First-principles data

compound; functional; remark; scatter (standard deviation) over sites of the occupied Kohn-Sham level of H, q = -1 [eV]
interstitial H in amorphous In-Mg-O with an In/Mg atomic ratio of 5/1; HSE06; "a learned potential made the glass; probably too shallow; leaves out levels buried in the valence band"; 0.21
interstitial H in amorphous In-Sn oxide (In:Sn = 1:1); HSE06 (relaxed in HSE06); "a learned potential made the glass; probably too shallow; leaves out levels buried in the valence band"; 0.26